Simulation summary

Compound & Space group & Case & Theory & Remark & Result \\
\hline
monoclinic Ba2CaUO6 & #14 & valence-band holes & HSE06 + spin-orbit coupling & - & Seebeck coefficient at 300 K and a carrier concentration of 1e+18 cm⁻³ 752 μV/K; Seebeck coefficient at 300 K and a carrier concentration of 1e+19 cm⁻³ 554 μV/K; Seebeck coefficient at 300 K and a carrier concentration of 1e+20 cm⁻³ 355 μV/K; Seebeck coefficient at 300 K and a carrier concentration of 1e+21 cm⁻³ 154 μV/K \\
rhombohedral SrZr4(AsO4)6 & #148 & valence-band holes & HSE06 + spin-orbit coupling & The holes are so heavy that they may hop rather than move in bands, which the calculation assumes & Seebeck coefficient at 300 K and a carrier concentration of 1e+18 cm⁻³ 775 μV/K; Seebeck coefficient at 300 K and a carrier concentration of 1e+19 cm⁻³ 577 μV/K; Seebeck coefficient at 300 K and a carrier concentration of 1e+20 cm⁻³ 378 μV/K; Seebeck coefficient at 300 K and a carrier concentration of 1e+21 cm⁻³ 175 μV/K \\
monoclinic SrSnV2O8 & #15 & free carriers (electrons) & HSE06 + spin-orbit coupling & - & Seebeck coefficient at 300 K and a carrier concentration of 1e+18 cm⁻³ -707 μV/K; Seebeck coefficient at 300 K and a carrier concentration of 1e+19 cm⁻³ -509 μV/K; Seebeck coefficient at 300 K and a carrier concentration of 1e+20 cm⁻³ -312 μV/K; Seebeck coefficient at 300 K and a carrier concentration of 1e+21 cm⁻³ -127 μV/K \\
rock salt cesium fluoride & #225 & valence-band holes & HSE06 + spin-orbit coupling & - & Seebeck coefficient at 300 K and a carrier concentration of 1e+18 cm⁻³ 744 μV/K; Seebeck coefficient at 300 K and a carrier concentration of 1e+19 cm⁻³ 546 μV/K; Seebeck coefficient at 300 K and a carrier concentration of 1e+20 cm⁻³ 349 μV/K; Seebeck coefficient at 300 K and a carrier concentration of 1e+21 cm⁻³ 165 μV/K \\
monoclinic SrInF5 & #15 & free carriers (electrons) & HSE06 + spin-orbit coupling & - & Seebeck coefficient at 300 K and a carrier concentration of 1e+18 cm⁻³ -430 μV/K; Seebeck coefficient at 300 K and a carrier concentration of 1e+19 cm⁻³ -237 μV/K; Seebeck coefficient at 300 K and a carrier concentration of 1e+20 cm⁻³ -82 μV/K \\
Pb(OH)I & Pnma & holes & HSE06 + spin-orbit coupling & - & Seebeck coefficient at 300 K and a carrier concentration of 1e+18 cm⁻³ 605 μV/K; Seebeck coefficient at 300 K and a carrier concentration of 1e+19 cm⁻³ 408 μV/K; Seebeck coefficient at 300 K and a carrier concentration of 1e+20 cm⁻³ 223 μV/K; Seebeck coefficient at 300 K and a carrier concentration of 1e+21 cm⁻³ 93 μV/K \\
monoclinic Li3Ba2NbN4 & #15 & free carriers (electrons) & r²SCAN + spin-orbit coupling & - & Seebeck coefficient at 300 K and a carrier concentration of 1e+18 cm⁻³ -680 μV/K; Seebeck coefficient at 300 K and a carrier concentration of 1e+19 cm⁻³ -481 μV/K; Seebeck coefficient at 300 K and a carrier concentration of 1e+20 cm⁻³ -285 μV/K; Seebeck coefficient at 300 K and a carrier concentration of 1e+21 cm⁻³ -105 μV/K \\
skippenite (Bi2TeSe2) & R-3m & electrons & HSE06 + spin-orbit coupling & - & Seebeck coefficient at 300 K and a carrier concentration of 1e+18 cm⁻³ -217 μV/K; Seebeck coefficient at 300 K and a carrier concentration of 1e+19 cm⁻³ -86 μV/K; Seebeck coefficient at 300 K and a carrier concentration of 1e+20 cm⁻³ -37 μV/K \\